r2SCAN meta-GGA run on Cu2GeS3 in Imm2, +4.5% biaxial strain in the (100) plane finished: density of states within about 0.2 eV of the Fermi level = 0.043 states/eV per atom, mean in-plane stress, positive in tension = 5.999 GPa
TASK run on ZnSnS in P3m1 finished: density of states within about 0.2 eV of the Fermi level = 0.304 states/eV per atom, mean Fermi velocity = 8.787 10⁵ m/s
vdW-DF-cx run on W2VSe4Te2 in P3m1 finished: density of states within about 0.2 eV of the Fermi level = 0.253 states/eV per atom, spin polarisation near the Fermi level = -17.39 %, largest spin moment on one atom = 0.821 μB
DFT (PBEsol) run on VNiGe in P-6m2, applied [0001]–[1-100] shear of +3% finished: density of states within about 0.2 eV of the Fermi level = 1.066 states/eV per atom, mean Fermi velocity = 1.828 10⁵ m/s, energy relative to the unstrained cell = 2.921 meV/atom, shear stress = 2.489 GPa
r2SCAN meta-GGA run on MnGaAl3 in Imma, no spin finished: density of states within about 0.2 eV of the Fermi level = 0.496 states/eV per atom, energy relative to the ferromagnetic start = 168.8 meV per Mn atom
r2SCAN meta-GGA run on Y5PAs4 in Immm, +2.4% (001) biaxial strain finished: density of states within about 0.2 eV of the Fermi level = 0.070 states/eV per atom, energy relative to the unstrained cell = 14.62 meV/atom, mean in-plane stress, positive in tension = 3.912 GPa
optB88-vdW run on InAl2C in P63/mmc finished: density of states within about 0.2 eV of the Fermi level = 0.136 states/eV per atom
DFT (PBEsol) run on indium(I) selenide in P63/mmc finished: density of states within about 0.2 eV of the Fermi level = 0.335 states/eV per atom, energy relative to the Pnnm structure = -41.70 meV/atom
HSE06 hybrid DFT run on NiOBr in Pmmn finished: density of states within about 0.2 eV of the Fermi level = 0.206 states/eV per atom, spin polarisation near the Fermi level = 100 %, largest spin moment on one atom = 1.257 μB
DFT-LDA run on FeV2TeSe5 in Cm finished: density of states within about 0.2 eV of the Fermi level = 0.677 states/eV per atom, spin polarisation near the Fermi level = -47.07 %, largest spin moment on one atom = 2.149 μB
HSE12s+SOC run on Nb5Ta in P-62m finished: density of states within about 0.2 eV of the Fermi level = 1.133 states/eV per atom
HISS run on Ti5Al2C3 in R-3m, +2% strain applied along the [11-20] axis finished: density of states within about 0.2 eV of the Fermi level = 0.214 states/eV per atom, energy relative to the unstrained cell = 5.877 meV/atom, uniaxial stress, positive in tension = 7.183 GPa
DFT-LDA run on Ba2RuZnO6 in Fm-3m (remark: not the ground state) finished: density of states within about 0.2 eV of the Fermi level = 0.576 states/eV per atom, spin polarisation near the Fermi level = 68.05 %, largest spin moment on one atom = 1.084 μB
SCAN run on IrAl2 in Fm-3m, +2% strain applied along the [111] axis finished: density of states within about 0.2 eV of the Fermi level = 0.394 states/eV per atom, mean Fermi velocity = 8.863 10⁵ m/s, energy relative to the unstrained cell = 3.347 meV/atom, uniaxial stress, positive in tension = 3.248 GPa
DFT-LDA run on Ti2CoPd2Si4 in P-3m1, +0.8% uniaxial strain along [11-20] finished: density of states within about 0.2 eV of the Fermi level = 0.571 states/eV per atom, energy relative to the unstrained cell = 0.442 meV/atom, uniaxial stress, positive in tension = 1.251 GPa
r2SCAN meta-GGA run on Ca2Ir4InGe3 in P-4m2, -2.4% strain applied along the [001] axis finished: density of states within about 0.2 eV of the Fermi level = 0.411 states/eV per atom, energy relative to the unstrained cell = 3.145 meV/atom, uniaxial stress, positive in tension = -2.554 GPa